| crystal | space group | system | functional | remark | result |
|---|---|---|---|---|---|
| monoclinic ZrO2 | - | Te on the O site, at the O site with 4 Zr neighbors (average distance 2.21 Å), spin moment 1 μB in the +3 charge state and 0 μB in the +2 charge state, with the +2 charge state in a metastable structure | HISS + one-dimensional multiphonon theory with HSE06 coupling | it has rearranged away from the named sites; one charge is never the lowest (negative U); other routes probably dominate; such values missed their lab check badly, and real capture can be far faster | direct non-radiative multiphonon capture cross-section for electrons at 300 K, defect initially in charge state +3 6.1e-20 cm² |
| amorphous InGaZnO4 | - | O atom (bonded to 3 In and 1 Ga; 3.35 Å from the defect) at interstitial H (charge -1; as a hydroxyl; nearest metals Ga at 2.5 Å, In at 2.7 Å, In at 2.9 Å, In at 2.9 Å and Zn at 3.0 Å) | HSE06 on r2SCAN geometries | such values missed their lab check; a learned potential made the glass; it may ionize in a larger cell; metals trap two of the electrons, and in HSE06 such forms are almost never as stable as charge +1; includes a lasting rearrangement of the glass | oxygen-17 quadrupolar coupling C_Q 2.22 MHz |
| SiF2I on the Si/Ti-terminated C54 TiSi2(131) surface (a < b < c setting) | - | - | r2SCAN+rVV10//rev-vdW-DF2 | the same calculation in rev-vdW-DF2 missed its lab check | formation energy ΔEf with respect to gaseous HF, SiH4, HI and H2 -5.39 eV |
| hydroxylated m-HfO2(-111), OH_t = 2.3 nm⁻² and OH_br = 2.3 nm⁻² (t = terminal, br = bridging) | - | reaction O-HfI3* + H2O → O-HfI2(OH)* + HI (co-reactant's ligand exchange; following O-H* + HfI4 → O-HfI3* + HI; the grafted Hf is bonded to two O and one OH of the surface), 1.31 nm² supercell | r2SCAN+rVV10 | - | formed Hf-O bond length in the final state (FS) 1.91 Å |
| Cu2Sr2O5 | Pbam, No. 55 | relaxed using the r2SCAN functional, c the shortest axis and b the longest | DFT (PBEsol) | it has a gap, or nearly one, in some functional, so may be no metal | resistivity–mean free path product for transport along a, constant-λ approximation 58.8 ×10⁻¹⁶ Ω m²; ρλ along the b axis at constant λ 106 ×10⁻¹⁶ Ω m²; ρλ along the c axis at constant λ 16.6 ×10⁻¹⁶ Ω m²; ratio λ/⟨σ⟩ of mean free path to direction-averaged conductivity (constant λ) 34.6 ×10⁻¹⁶ Ω m² |
| cyclo[CH(SiH3)CHCHCHCH] adsorbed on Sc/Si-terminated ScSi(010) (axes c < a < b) | - | - | rev-vdW-DF2 | the program warned about an electronic state | nearest-neighbour Si_ads–Sc_surf distance 2.73 Å; nearest-neighbour H_ads–Sc_surf distance 1.99 Å; nearest-neighbour C_ads–Sc_surf distance 2.64 Å; longest Si-H bond length in the adsorbate 1.71 Å; internal Si-C bond length of the adsorbate 1.98 Å; length of the longest C-C bond within the adsorbed species 1.49 Å |
| a free-standing (010) film of 6 cation layers cut from polar orthorhombic (Pca21) Hf0.5Zr0.5O2 | - | polar axis c, Hf and Zr in alternate planes, with 1 HCl taken up on each face per 27 Å² cell | one-shot HSE06 on r2SCAN+rVV10 orbitals and geometries | not checked against measurements; sensitive to the arrangement of H | ΔIP vs. bare film (bulk VBM reference, mean of both surfaces) 0.54 eV |
| diamond cubic Si | - | Nb at an interstitial site, charge 0, spin 1/2, about C3v symmetry, nucleus: Si with 4 Si at 2.33 to 2.35 Å, 4.53 Å from the atom with the most spin, mean of 3 alike | DD-PBE0 on HSE06 geometries | sensitive to the k-mesh; the isotropic part lacks core polarization | isotropic ²⁹Si hyperfine parameter A_iso -14.3 MHz; anisotropic ²⁹Si hyperfine constant b (A∥ = a + 2b) -0.44 MHz |
| amorphous Ga-Zn mixed oxide with a molar Ga-to-Zn ratio of 1:2 | - | Zn atom (bonded to 4 O at 1.93 to 2.05 Å), melt-quench model no. 1, without defects | LAK on r2SCAN geometries | such values missed their lab check; a learned potential made the glass | ⁶⁷Zn C_Q 21.0 MHz |
| amorphous In-Ga mixed oxide with a molar In-to-Ga ratio of 1:1 | - | O atom (bonded to 1 In and 2 Ga; 3.20 Å from the defect) at an O vacancy holding two H (charge 0; as two H on metals; the missing O was bonded to 1 In and 2 Ga; nearest metals Ga at 1.9 Å, Ga at 2.0 Å, In at 2.2 Å, In at 3.2 Å and Ga at 3.2 Å) | r2SCAN meta-GGA | such values missed their lab check; a learned potential made the glass | oxygen-17 quadrupolar coupling C_Q 4.39 MHz; asymmetry parameter of the nuclear quadrupole interaction 0.73 |
| gas-phase reaction Zn(OH) → Zn + OH | - | - | a collision-limit estimate on ωB97M(2)//PBE0-D3(BJ) | not checked against measurements | log10 k∞ (s⁻¹), upper bound, 200 °C -5.4; log10 k∞ (s⁻¹), upper bound, 300 °C -1.9; log10 k∞ (s⁻¹), upper bound, 400 °C 0.6 |
| reaction Al(Me-amd)(CH3)2* → Al(Me-amd)(CH3)* + CH3* on Ru(0001) | - | Me-amd: N,N'-dimethylacetamidinate | r2SCAN+rVV10//rev-vdW-DF2 | the same calculation in rev-vdW-DF2 missed its lab check | ETS relative to the gas-phase reactant -3.02 eV |
| AsH3 adsorbed on the clean NiAl(110) surface | - | non-dissociative adsorption, θ = 1.08 nm⁻² | RPBE | at best metastable, as a reacted form is lower in r2SCAN+rVV10 | shortest interfacial As-Ni bond, adsorbate As to substrate Ni 2.38 Å |
| a-In–Ga–Zn–O with cation ratio In:Ga:Zn = 2:1:2 | - | H atom (of a hydroxyl; nearest O at 0.979 and 1.97 Å; its O has Zn at 1.93 Å (which has 4 O), Zn at 2.07 Å (4 O), In at 2.43 Å (5 O)) at interstitial H (charge +1; as a hydroxyl; nearest metals Zn at 2.4 Å, Zn at 2.5 Å, In at 2.8 Å, Ga at 3.0 Å and In at 3.1 Å) | HSE06 on r2SCAN geometries | such values missed their lab check, which had only other elements; a learned potential made the glass | C_Q (e²qQ/h) of ²H 0.257 MHz; asymmetry parameter of the nuclear quadrupole interaction 0.07 |
| clean (10-10)-oriented AlN surface | - | C atom (in C6H18HfN3; bonded to 3 H and N; C-N 1.46 Å) of the adsorbed product of the step Hf(NMe2)4 → Hf(NMe2)3* + NMe2*, surface coverage 1.08 nm⁻² | HSE06 ΔSCF on r2SCAN+rVV10 geometries | not checked against measurements; the product may have lower forms | C 1s XPS chemical shift vs. C bonded to 3 H and one N in gaseous tetrakis(dimethylamido)hafnium -0.69 eV |
| methylated a-SiO2 slab modeling SiOCH, bearing 2.8 Si-CH3 groups and 1.4 OH groups per nm² | - | reaction aniline → NHPh* + H* (by N-H scission, opening one of the surface's Si-O bonds), surface cell area 1.45 nm² | optB88-vdW//r2SCAN+rVV10 | r2SCAN+rVV10 missed its lab check on barriers; one patch of a glass that a learned potential made; the slab may have a lower form | surface reaction barrier starting from the adsorbed state 1.60 eV; ΔETS (vs. separated reactants) 0.48 eV |
| romarchite (SnO) | - | N on the O site, charge -1, atom: O with 4 Sn at 2.17 to 2.28 Å and 1 N at 2.77 Å, 2.8 Å from the defect | r2SCAN ΔSCF | such values missed their lab check | EB(O 1s) − EB(O 1s, perfect crystal) -0.31 eV; O 1s BE shift due to initial-state effects, relative to the perfect lattice -0.32 eV; screening contribution to the O 1s binding-energy shift with respect to the pristine crystal 0.01 eV |
| W | Im-3m | Ca on W's site at the top of the slip by 1/2[1-11] on (110) | RPBE on r2SCAN geometries | not checked against measurements; the reference site may not be converged | segregation energy at the site closest to the fault plane (negative = bound) -0.726 eV |
| an O vacancy holding one H in amorphous In-Ga-Zn oxide (In:Ga:Zn = 1:1:2) | - | - | r2SCAN meta-GGA | a learned potential made the glass; not checked against measurements; the RPA puts such levels lower in energy; some of its traps are shallow in r2SCAN, and may ionise in a larger cell | SD of the (+1/-1) CTL over sites 0.24 eV; σ[ε(+1/-1)] over sites, any downhill hops included for each charge state 0.27 eV |
| magnesium incorporated at one Si lattice site 1.5 Å beneath the IrSi(011) surface (Si-terminated) | - | c > a > b cell setting | rev-vdW-DF2 | this method missed its lab check on pure metals | Mg-for-Si substitution energy vs. solid magnesium and silicon 1.61 eV |
| InSb | F-43m, No. 216 | Sb-site Bi at the (111) ISF, in the q = 0 charge state | r2SCAN (VASP) | not checked against measurements; no larger than its uncertainty | change in the fault energy per 1% of sites (of the Sb sites, estimated for a dilute random solution) 0.0 mJ/m² |
| an extra W atom in amorphous NbN | - | relaxed from the largest voids, mean over sites | r2SCAN meta-GGA | a learned potential made the glass | Bader effective charge of W at its stable site, positive for electron loss 1.07 e; volume assigned to tungsten at rest by Bader partitioning of the charge density 13.9 Å3; magnetic moment of W at rest 0.0 Bohr magnetons; nearest-neighbour distance from W at its equilibrium position 2.05 Å |
| octafluorocyclobutane adsorbed on Ir(111), with a quarter layer of O in fcc hollows (2×2) | - | non-dissociative adsorption, θ = 0.98 nm⁻² | r2SCAN+rVV10 | - | smallest interatomic distance between non-bonded adsorbate F and surface Ir atoms 3.33 Å |
| reaction GaF2Cl(g) + e⁻ → GaFCl⁺(g) + F⁻(g) + e⁻ | - | - | PBE0-D3(BJ)//ωB97X-D3(BJ) | not checked against measurements | reaction threshold energy from thermochemistry at 0 K 10.43 eV |